Relaxed structures from a DFT study of these cases:
- TiI4 adsorbed on a full inhibitor layer of aniline (bound by aniline → C6H6N* + ½ H2; 4.5 per nm²) on bare TiN(100)
- the reaction TiI4 → TiI3* + I* at a full inhibitor layer of aniline (bound by aniline → C6H6N* + ½ H2; 4.5 per nm²) on bare TiN(100)
- the reaction [C6H6N]* + TiI4 → I* + [C6H6N]TiI3* at a full inhibitor layer of aniline (bound by aniline → C6H6N* + ½ H2; 4.5 per nm²) on bare TiN(100)
- TiI4 adsorbed on a full inhibitor layer of aniline (bound by aniline → C6H6N* + ½ H2; 4.5 per nm²), less one molecule per cell, on bare TiN(100)
- the reaction TiI4 → TiI3* + I* at a full inhibitor layer of aniline (bound by aniline → C6H6N* + ½ H2; 4.5 per nm²), less one molecule per cell, on bare TiN(100)
- the reaction [C6H6N]* + TiI4 → I* + [C6H6N]TiI3* at a full inhibitor layer of aniline (bound by aniline → C6H6N* + ½ H2; 4.5 per nm²), less one molecule per cell, on bare TiN(100)

They can include metastable forms and reference structures, such as a clean host or a free molecule. Learned potentials proposed many of the starting structures, and made any amorphous part.

A slab (C42H42I4N87Ti81, net moment 1 μB), relaxed in r2SCAN+rVV10 with the first 80 atoms held:
256
Lattice="13.3585 0 0 0 13.3585 0 0 0 30" pbc="T T F"
N 0 0 6
N 6.679 0 6
Ti 4.676 0.668 6
Ti 11.355 0.668 6
N 2.672 1.336 6
N 9.351 1.336 6
Ti 0.668 2.004 6
Ti 7.347 2.004 6
N 5.343 2.672 6
N 12.023 2.672 6
Ti 3.34 3.34 6
Ti 10.019 3.34 6
N 1.336 4.008 6
N 8.015 4.008 6
Ti 6.011 4.676 6
Ti 12.691 4.676 6
N 4.008 5.343 6
N 10.687 5.343 6
Ti 2.004 6.011 6
Ti 8.683 6.011 6
N 0 6.679 6
N 6.679 6.679 6
Ti 4.676 7.347 6
Ti 11.355 7.347 6
N 2.672 8.015 6
N 9.351 8.015 6
Ti 0.668 8.683 6
Ti 7.347 8.683 6
N 5.343 9.351 6
N 12.023 9.351 6
Ti 3.34 10.019 6
Ti 10.019 10.019 6
N 1.336 10.687 6
N 8.015 10.687 6
Ti 6.011 11.355 6
Ti 12.691 11.355 6
N 4.008 12.023 6
N 10.687 12.023 6
Ti 2.004 12.691 6
Ti 8.683 12.691 6
Ti 0 0 8.112
Ti 6.679 0 8.112
N 4.676 0.668 8.112
N 11.355 0.668 8.112
Ti 2.672 1.336 8.112
Ti 9.351 1.336 8.112
N 0.668 2.004 8.112
N 7.347 2.004 8.112
Ti 5.343 2.672 8.112
Ti 12.023 2.672 8.112
N 3.34 3.34 8.112
N 10.019 3.34 8.112
Ti 1.336 4.008 8.112
Ti 8.015 4.008 8.112
N 6.011 4.676 8.112
N 12.691 4.676 8.112
Ti 4.008 5.343 8.112
Ti 10.687 5.343 8.112
N 2.004 6.011 8.112
N 8.683 6.011 8.112
Ti 0 6.679 8.112
Ti 6.679 6.679 8.112
N 4.676 7.347 8.112
N 11.355 7.347 8.112
Ti 2.672 8.015 8.112
Ti 9.351 8.015 8.112
N 0.668 8.683 8.112
N 7.347 8.683 8.112
Ti 5.343 9.351 8.112
Ti 12.023 9.351 8.112
N 3.34 10.019 8.112
N 10.019 10.019 8.112
Ti 1.336 10.687 8.112
Ti 8.015 10.687 8.112
N 6.011 11.355 8.112
N 12.691 11.355 8.112
Ti 4.008 12.023 8.112
Ti 10.687 12.023 8.112
N 2.004 12.691 8.112
N 8.683 12.691 8.112
N 13.357 0.009 10.242
Ti 4.7 0.646 10.212
Ti 11.358 0.675 10.219
N 2.669 1.328 10.242
N 9.352 1.336 10.239
Ti 0.649 2.04 10.226
Ti 7.349 1.993 10.223
N 5.336 2.674 10.24
Ti 3.313 3.353 10.22
Ti 6.048 4.684 10.219
N 4.005 5.345 10.236
Ti 1.95 6.001 10.221
Ti 8.65 6.001 10.245
Ti 4.711 7.331 10.225
N 2.68 8.008 10.24
N 9.365 8.005 10.247
Ti 0.674 8.701 10.226
Ti 7.356 8.687 10.226
N 12.015 9.345 10.243
N 5.34 9.358 10.241
Ti 3.311 10.039 10.215
Ti 9.993 10.034 10.218
Ti 12.725 11.344 10.214
Ti 6.052 11.366 10.229
N 4.013 12.02 10.244
N 10.688 12.026 10.238
Ti 1.983 12.662 10.228
Ti 8.646 12.67 10.211
N 6.679 0.001 10.253
N 12.012 2.679 10.263
Ti 10.021 3.376 10.259
N 1.333 4.009 10.259
N 8.019 3.997 10.261
Ti 12.709 4.668 10.264
N 10.687 5.345 10.275
N 6.683 6.686 10.254
N 13.356 6.683 10.266
Ti 11.389 7.305 10.251
N 1.338 10.685 10.251
N 8.017 10.681 10.252
Ti 2.664 1.34 12.221
Ti 9.354 1.334 12.221
Ti 5.334 2.648 12.222
Ti 4.016 5.345 12.221
Ti 2.68 8.035 12.22
Ti 9.354 8.023 12.233
Ti 5.354 9.347 12.218
Ti 12.036 9.364 12.231
Ti 3.995 12.024 12.247
Ti 10.678 12.03 12.234
Ti 13.347 13.348 12.241
N 11.343 0.646 12.309
N 4.635 0.665 12.31
N 0.675 1.981 12.322
N 7.343 1.982 12.303
N 3.348 3.33 12.327
N 5.982 4.673 12.307
N 2.032 6.025 12.308
N 8.668 6.022 12.329
N 0.679 8.72 12.302
N 7.352 8.705 12.299
N 3.367 10.012 12.335
N 10.037 10.011 12.329
N 6.014 11.35 12.334
N 12.673 11.369 12.334
N 8.703 12.689 12.328
Ti 12.014 2.646 12.364
N 10 3.323 12.371
Ti 7.983 3.977 12.449
N 12.696 4.667 12.357
Ti 10.678 5.327 12.384
N 4.677 7.352 12.354
N 11.367 7.364 12.364
N 2.003 12.685 12.353
Ti 1.373 4.004 12.531
Ti 6.662 6.697 12.522
Ti 6.664 13.354 12.52
Ti 0.015 6.719 12.559
Ti 1.343 10.702 12.585
Ti 8.051 10.685 12.551
H 10.716 11.376 14.348
N 6.491 0.272 14.452
N 7.594 3.948 14.485
N 1.444 4.004 14.483
H 4.13 4.274 14.468
N 0.345 6.846 14.483
N 6.828 6.828 14.492
N 1.294 10.569 14.523
N 8.109 10.655 14.517
H 5.199 11.291 14.491
H 6.917 1.149 14.736
H 9.13 1.769 14.677
H 7.079 4.808 14.689
H 1.031 6.123 14.703
H 7.819 6.73 14.725
H 11.711 8.633 14.712
H 1.612 13.235 14.667
H 0.483 3.866 14.806
H 4.184 7.188 14.754
H 1.124 9.598 14.784
H 7.236 10.317 14.918
I 12.043 2.11 15.199
I 10.472 5.565 15.24
C 10.244 11.542 15.316
C 3.675 4.161 15.448
C 5.098 11.876 15.4
C 8.918 11.113 15.529
C 5.743 13.124 15.486
C 8.75 2.157 15.613
C 7.986 3.352 15.607
C 2.288 3.989 15.57
C 6.158 7.309 15.604
C 13.264 7.449 15.639
C 4.759 7.456 15.632
C 12.204 8.371 15.649
C 1.427 12.749 15.619
C 1.271 11.354 15.661
H 12.077 12.266 16.158
H 5.549 4.337 16.43
H 3.966 10.37 16.403
C 11.055 11.97 16.359
C 4.432 11.341 16.494
C 4.491 4.178 16.566
C 5.613 0.484 16.692
H 9.552 0.506 16.715
H 1.502 1.219 16.723
C 1.373 0.145 16.78
C 8.988 1.424 16.777
H 6.045 1.476 16.76
H 7.957 7.516 16.784
C 6.874 7.617 16.78
H 3.028 7.936 16.792
C 4.11 7.854 16.791
C 11.672 8.83 16.842
H 10.806 9.475 16.824
C 1.768 3.83 16.873
C 7.785 3.918 16.909
H 1.269 6.359 16.898
C 0.458 7.079 16.881
C 1.075 10.753 16.917
C 8.448 11.143 16.861
H 0.698 3.707 17.003
H 7.429 4.939 16.991
H 0.965 9.677 16.972
Ti 10.156 3.464 17.14
H 7.43 10.825 17.061
C 4.377 12.031 17.696
C 10.575 11.977 17.664
C 3.97 4.009 17.841
C 4.951 13.298 17.777
C 6.214 8.017 17.931
C 4.827 8.135 17.95
C 9.267 11.553 17.901
C 8.549 1.898 18.022
C 2.595 3.835 17.982
C 1.147 12.899 18.011
C 7.955 3.161 18.078
C 13.298 7.565 18.069
C 12.213 8.436 18.059
C 0.998 11.517 18.068
H 3.861 11.605 18.546
H 11.214 12.306 18.473
H 4.872 0.515 18.693
H 4.619 4.031 18.708
H 6.794 8.228 18.822
H 1.089 0.143 18.908
H 8.738 1.327 18.919
I 11.882 2.306 18.895
I 10.035 5.596 18.905
H 4.311 8.442 18.851
H 8.875 11.545 18.912
H 7.704 3.604 19.03
H 2.153 3.708 18.965
H 0.365 7.233 19.009
H 11.777 8.787 18.986
H 0.823 11.023 19.018

A slab (C42H42I4N87Ti81), relaxed in r2SCAN+rVV10 with the first 80 atoms held:
256
Lattice="13.3585 0 0 0 13.3585 0 0 0 30" pbc="T T F"
N 0 0 6
N 6.679 0 6
Ti 4.676 0.668 6
Ti 11.355 0.668 6
N 2.672 1.336 6
N 9.351 1.336 6
Ti 0.668 2.004 6
Ti 7.347 2.004 6
N 5.343 2.672 6
N 12.023 2.672 6
Ti 3.34 3.34 6
Ti 10.019 3.34 6
N 1.336 4.008 6
N 8.015 4.008 6
Ti 6.011 4.676 6
Ti 12.691 4.676 6
N 4.008 5.343 6
N 10.687 5.343 6
Ti 2.004 6.011 6
Ti 8.683 6.011 6
N 0 6.679 6
N 6.679 6.679 6
Ti 4.676 7.347 6
Ti 11.355 7.347 6
N 2.672 8.015 6
N 9.351 8.015 6
Ti 0.668 8.683 6
Ti 7.347 8.683 6
N 5.343 9.351 6
N 12.023 9.351 6
Ti 3.34 10.019 6
Ti 10.019 10.019 6
N 1.336 10.687 6
N 8.015 10.687 6
Ti 6.011 11.355 6
Ti 12.691 11.355 6
N 4.008 12.023 6
N 10.687 12.023 6
Ti 2.004 12.691 6
Ti 8.683 12.691 6
Ti 0 0 8.112
Ti 6.679 0 8.112
N 4.676 0.668 8.112
N 11.355 0.668 8.112
Ti 2.672 1.336 8.112
Ti 9.351 1.336 8.112
N 0.668 2.004 8.112
N 7.347 2.004 8.112
Ti 5.343 2.672 8.112
Ti 12.023 2.672 8.112
N 3.34 3.34 8.112
N 10.019 3.34 8.112
Ti 1.336 4.008 8.112
Ti 8.015 4.008 8.112
N 6.011 4.676 8.112
N 12.691 4.676 8.112
Ti 4.008 5.343 8.112
Ti 10.687 5.343 8.112
N 2.004 6.011 8.112
N 8.683 6.011 8.112
Ti 0 6.679 8.112
Ti 6.679 6.679 8.112
N 4.676 7.347 8.112
N 11.355 7.347 8.112
Ti 2.672 8.015 8.112
Ti 9.351 8.015 8.112
N 0.668 8.683 8.112
N 7.347 8.683 8.112
Ti 5.343 9.351 8.112
Ti 12.023 9.351 8.112
N 3.34 10.019 8.112
N 10.019 10.019 8.112
Ti 1.336 10.687 8.112
Ti 8.015 10.687 8.112
N 6.011 11.355 8.112
N 12.691 11.355 8.112
Ti 4.008 12.023 8.112
Ti 10.687 12.023 8.112
N 2.004 12.691 8.112
N 8.683 12.691 8.112
Ti 4.702 0.645 10.213
Ti 11.363 0.666 10.206
N 2.672 1.327 10.242
N 9.349 1.333 10.24
Ti 0.657 2.031 10.217
Ti 7.342 1.991 10.226
N 5.335 2.674 10.237
Ti 3.313 3.356 10.222
Ti 6.051 4.682 10.22
N 4.006 5.347 10.237
Ti 1.95 6.01 10.221
Ti 8.651 5.999 10.249
Ti 4.71 7.332 10.224
N 2.681 8.013 10.242
N 9.366 8.002 10.246
Ti 0.674 8.707 10.229
Ti 7.358 8.684 10.224
N 12.015 9.348 10.243
N 5.34 9.358 10.24
Ti 3.308 10.043 10.215
Ti 9.993 10.029 10.214
Ti 6.053 11.366 10.228
Ti 12.729 11.352 10.222
N 4.009 12.022 10.242
N 10.685 12.022 10.238
Ti 1.97 12.668 10.24
Ti 8.64 12.671 10.21
N 6.677 0 10.254
N 13.355 0.01 10.257
N 12.013 2.677 10.265
Ti 10.015 3.37 10.259
N 1.336 4.012 10.251
N 8.02 3.995 10.262
Ti 12.715 4.67 10.259
N 10.689 5.341 10.279
N 6.684 6.683 10.255
N 13.357 6.686 10.268
Ti 11.391 7.306 10.257
N 1.336 10.689 10.256
N 8.018 10.678 10.25
N 11.309 0.641 12.242
Ti 2.664 1.342 12.221
Ti 9.345 1.329 12.222
Ti 5.339 2.65 12.219
Ti 4.014 5.35 12.218
Ti 2.683 8.042 12.224
Ti 9.355 8.013 12.231
Ti 5.356 9.342 12.214
Ti 12.034 9.367 12.231
Ti 3.991 12.024 12.243
Ti 10.674 12.025 12.228
Ti 13.327 0.011 12.32
N 4.641 0.667 12.32
N 0.7 2.007 12.252
N 7.337 1.973 12.322
N 3.344 3.341 12.333
N 5.981 4.67 12.309
N 2.031 6.035 12.31
N 0.677 8.726 12.303
N 7.352 8.697 12.295
N 3.367 10.019 12.335
N 10.036 10.008 12.327
N 6.016 11.348 12.318
N 12.666 11.373 12.345
N 8.698 12.683 12.332
Ti 12.026 2.637 12.351
N 10.01 3.311 12.383
Ti 7.999 3.982 12.435
N 12.7 4.661 12.357
Ti 10.682 5.311 12.358
N 8.682 6.017 12.355
N 4.675 7.355 12.355
N 11.365 7.356 12.377
N 1.997 12.692 12.379
Ti 1.367 4.005 12.525
Ti 0.01 6.723 12.544
Ti 6.66 6.686 12.506
Ti 8.055 10.676 12.542
Ti 6.658 13.347 12.541
Ti 1.342 10.71 12.614
H 5.096 11.199 14.339
H 10.709 11.346 14.393
N 6.511 0.121 14.499
N 1.35 4.003 14.486
N 7.59 3.957 14.485
N 6.798 6.794 14.487
N 0.304 6.86 14.488
N 8.102 10.612 14.506
H 3.942 3.309 14.558
N 1.289 10.534 14.552
H 6.967 4.751 14.654
H 1.042 6.198 14.728
H 7.787 6.81 14.738
H 11.601 8.584 14.653
H 9.53 2.13 14.818
H 0.38 4.145 14.77
H 4.135 6.612 14.757
H 0.979 9.59 14.783
H 2.146 13.059 14.781
H 7.018 0.923 14.864
H 7.21 10.297 14.886
I 12.481 1.454 14.961
C 5.12 11.648 15.325
I 10.704 5.231 15.408
C 10.222 11.482 15.358
C 3.466 3.372 15.528
C 8.89 11.062 15.537
C 5.837 12.844 15.518
C 7.919 3.367 15.619
C 2.108 3.726 15.602
C 4.65 7.028 15.618
C 6.048 7.175 15.584
C 13.137 7.418 15.631
C 12.048 8.308 15.606
C 8.919 2.335 15.69
C 1.382 11.282 15.716
C 1.83 12.61 15.715
H 4.015 10.041 16.2
H 12.05 12.133 16.257
C 4.535 10.973 16.387
C 11.013 11.876 16.428
H 5.224 2.792 16.572
C 4.191 3.093 16.674
C 6.68 7.679 16.738
H 7.761 7.793 16.738
H 10.561 9.348 16.731
C 5.866 0 16.828
H 9.831 0.77 16.835
H 2.215 1.018 16.85
C 9.106 1.574 16.845
H 2.853 7.238 16.755
C 3.929 7.36 16.754
C 11.438 8.72 16.781
C 1.526 3.788 16.883
C 7.419 3.8 16.888
H 6.811 4.697 16.933
H 1.07 6.308 16.942
C 0.26 7.026 16.896
C 8.387 11.085 16.858
C 1.871 13.35 16.884
H 6.391 0.928 17.006
H 0.472 4.031 16.963
H 0.685 9.682 16.978
C 1.017 10.712 16.95
H 7.364 10.766 17.031
Ti 9.769 3.769 17.494
C 4.615 11.477 17.677
C 10.498 11.894 17.718
C 3.61 3.177 17.933
C 4.568 7.844 17.89
C 5.951 8 17.87
C 9.176 11.495 17.919
C 5.269 12.69 17.881
C 8.45 1.911 18.041
C 2.265 3.529 18.024
C 11.922 8.314 18.018
C 7.618 3.043 18.058
C 13.023 7.465 18.065
C 1.051 11.462 18.115
C 1.468 12.79 18.091
H 4.15 10.95 18.5
H 11.127 12.193 18.548
H 6.472 8.373 18.745
I 11.807 2.731 18.771
H 4.185 2.956 18.824
H 3.995 8.096 18.774
H 8.628 1.336 18.938
H 11.431 8.637 18.926
H 8.753 11.492 18.918
H 5.318 13.119 18.877
H 1.492 0.021 19
H 7.16 3.371 18.98
H 1.777 3.586 18.991
H 0.048 7.119 19.018
H 0.743 10.999 19.047
I 9.27 5.82 19.093

A slab (C42H42I4N87Ti81), relaxed in r2SCAN+rVV10 with the first 80 atoms held:
256
Lattice="13.3585 0 0 0 13.3585 0 0 0 30" pbc="T T F"
N 0 0 6
N 6.679 0 6
Ti 4.676 0.668 6
Ti 11.355 0.668 6
N 2.672 1.336 6
N 9.351 1.336 6
Ti 0.668 2.004 6
Ti 7.347 2.004 6
N 5.343 2.672 6
N 12.023 2.672 6
Ti 3.34 3.34 6
Ti 10.019 3.34 6
N 1.336 4.008 6
N 8.015 4.008 6
Ti 6.011 4.676 6
Ti 12.691 4.676 6
N 4.008 5.343 6
N 10.687 5.343 6
Ti 2.004 6.011 6
Ti 8.683 6.011 6
N 0 6.679 6
N 6.679 6.679 6
Ti 4.676 7.347 6
Ti 11.355 7.347 6
N 2.672 8.015 6
N 9.351 8.015 6
Ti 0.668 8.683 6
Ti 7.347 8.683 6
N 5.343 9.351 6
N 12.023 9.351 6
Ti 3.34 10.019 6
Ti 10.019 10.019 6
N 1.336 10.687 6
N 8.015 10.687 6
Ti 6.011 11.355 6
Ti 12.691 11.355 6
N 4.008 12.023 6
N 10.687 12.023 6
Ti 2.004 12.691 6
Ti 8.683 12.691 6
Ti 0 0 8.112
Ti 6.679 0 8.112
N 4.676 0.668 8.112
N 11.355 0.668 8.112
Ti 2.672 1.336 8.112
Ti 9.351 1.336 8.112
N 0.668 2.004 8.112
N 7.347 2.004 8.112
Ti 5.343 2.672 8.112
Ti 12.023 2.672 8.112
N 3.34 3.34 8.112
N 10.019 3.34 8.112
Ti 1.336 4.008 8.112
Ti 8.015 4.008 8.112
N 6.011 4.676 8.112
N 12.691 4.676 8.112
Ti 4.008 5.343 8.112
Ti 10.687 5.343 8.112
N 2.004 6.011 8.112
N 8.683 6.011 8.112
Ti 0 6.679 8.112
Ti 6.679 6.679 8.112
N 4.676 7.347 8.112
N 11.355 7.347 8.112
Ti 2.672 8.015 8.112
Ti 9.351 8.015 8.112
N 0.668 8.683 8.112
N 7.347 8.683 8.112
Ti 5.343 9.351 8.112
Ti 12.023 9.351 8.112
N 3.34 10.019 8.112
N 10.019 10.019 8.112
Ti 1.336 10.687 8.112
Ti 8.015 10.687 8.112
N 6.011 11.355 8.112
N 12.691 11.355 8.112
Ti 4.008 12.023 8.112
Ti 10.687 12.023 8.112
N 2.004 12.691 8.112
N 8.683 12.691 8.112
Ti 4.702 0.645 10.212
Ti 11.364 0.666 10.206
N 2.672 1.327 10.242
N 9.349 1.334 10.241
Ti 0.656 2.032 10.217
Ti 7.342 1.991 10.226
N 5.335 2.674 10.237
Ti 3.313 3.355 10.222
Ti 6.051 4.682 10.22
N 4.005 5.347 10.236
Ti 1.95 6.01 10.22
Ti 8.651 5.999 10.249
Ti 4.71 7.333 10.224
N 2.68 8.013 10.242
N 9.366 8.002 10.245
Ti 0.674 8.707 10.229
Ti 7.358 8.685 10.224
N 12.015 9.349 10.243
N 5.34 9.359 10.24
Ti 3.308 10.043 10.215
Ti 9.993 10.03 10.214
Ti 6.053 11.366 10.228
Ti 12.729 11.352 10.222
N 4.009 12.022 10.242
N 10.685 12.022 10.238
Ti 1.971 12.668 10.24
Ti 8.64 12.671 10.21
N 6.678 0 10.254
N 13.355 0.01 10.257
N 12.013 2.677 10.265
Ti 10.015 3.37 10.259
N 1.336 4.012 10.251
N 8.02 3.995 10.262
Ti 12.715 4.67 10.259
N 10.689 5.341 10.279
N 6.684 6.684 10.255
N 13.356 6.686 10.268
Ti 11.391 7.307 10.256
N 1.336 10.689 10.256
N 8.018 10.679 10.251
N 11.31 0.641 12.242
Ti 2.664 1.342 12.221
Ti 9.346 1.329 12.222
Ti 5.339 2.65 12.218
Ti 4.014 5.35 12.217
Ti 2.683 8.041 12.224
Ti 9.355 8.013 12.231
Ti 5.356 9.342 12.214
Ti 12.034 9.367 12.23
Ti 3.991 12.024 12.243
Ti 10.674 12.026 12.229
Ti 13.328 0.01 12.318
N 4.642 0.666 12.32
N 0.7 2.007 12.252
N 7.337 1.973 12.321
N 3.345 3.341 12.332
N 5.98 4.671 12.308
N 2.031 6.035 12.31
N 0.677 8.726 12.304
N 7.351 8.698 12.295
N 3.367 10.019 12.334
N 10.036 10.008 12.327
N 6.017 11.348 12.32
N 12.667 11.373 12.345
N 8.698 12.684 12.331
Ti 12.026 2.637 12.351
N 10.009 3.311 12.384
Ti 7.998 3.982 12.433
N 12.699 4.661 12.359
Ti 10.682 5.312 12.36
N 8.681 6.018 12.353
N 4.675 7.355 12.356
N 11.365 7.357 12.377
N 1.997 12.692 12.378
Ti 1.367 4.005 12.524
Ti 0.01 6.723 12.544
Ti 6.659 6.686 12.506
Ti 8.054 10.676 12.543
Ti 6.659 13.347 12.541
Ti 1.342 10.709 12.612
H 5.107 11.206 14.341
H 10.714 11.339 14.389
N 6.513 0.131 14.499
N 1.354 4.004 14.485
N 7.584 3.955 14.485
N 6.801 6.793 14.486
N 0.307 6.858 14.487
N 8.104 10.616 14.507
H 3.951 3.325 14.556
N 1.294 10.534 14.551
H 6.956 4.746 14.652
H 1.042 6.19 14.724
H 7.789 6.802 14.737
H 11.616 8.595 14.664
H 9.538 2.145 14.821
H 0.383 4.138 14.77
H 4.138 6.617 14.765
H 0.989 9.588 14.784
H 2.136 13.063 14.774
H 7.017 0.936 14.862
H 7.212 10.304 14.889
I 12.481 1.459 14.963
C 5.127 11.656 15.327
I 10.673 5.272 15.403
C 10.228 11.482 15.353
C 3.474 3.382 15.526
C 8.895 11.067 15.536
C 5.839 12.856 15.519
C 7.917 3.371 15.621
C 2.114 3.728 15.6
C 4.656 7.035 15.623
C 6.055 7.179 15.584
C 13.148 7.417 15.633
C 12.065 8.313 15.615
C 8.925 2.346 15.693
C 1.389 11.282 15.714
C 1.827 12.614 15.709
H 4.026 10.047 16.202
H 12.059 12.133 16.247
C 4.542 10.981 16.389
C 11.021 11.879 16.421
H 5.233 2.808 16.568
C 4.199 3.102 16.671
C 6.691 7.686 16.734
H 7.773 7.797 16.73
H 10.589 9.361 16.748
C 5.862 0.015 16.828
H 9.838 0.778 16.834
H 2.204 1.026 16.84
C 9.111 1.581 16.846
H 2.863 7.253 16.765
C 3.939 7.372 16.761
C 11.463 8.727 16.794
C 1.531 3.784 16.882
C 7.417 3.803 16.89
H 6.804 4.697 16.935
H 1.084 6.3 16.936
C 0.276 7.02 16.895
C 8.394 11.098 16.858
C 1.867 13.356 16.877
H 6.382 0.946 17.006
H 0.477 4.023 16.962
H 0.713 9.678 16.982
C 1.034 10.712 16.95
H 7.37 10.784 17.033
Ti 9.765 3.785 17.491
C 4.617 11.488 17.678
C 10.508 11.904 17.712
C 3.617 3.179 17.93
C 4.583 7.858 17.894
C 5.966 8.012 17.868
C 9.185 11.51 17.915
C 5.265 12.704 17.881
C 8.454 1.915 18.041
C 2.271 3.526 18.022
C 11.95 8.316 18.027
C 7.623 3.047 18.06
C 13.047 7.461 18.068
C 1.066 11.463 18.114
C 1.473 12.795 18.087
H 4.152 10.962 18.501
H 11.138 12.205 18.54
H 6.491 8.386 18.74
I 11.806 2.758 18.767
H 4.193 2.958 18.821
H 4.014 8.112 18.779
H 8.636 1.34 18.938
H 11.465 8.64 18.939
H 8.764 11.512 18.915
H 5.308 13.136 18.875
H 1.495 0.027 18.995
H 7.165 3.374 18.983
H 1.783 3.579 18.989
H 0.076 7.112 19.018
H 0.767 10.999 19.048
I 9.263 5.833 19.092
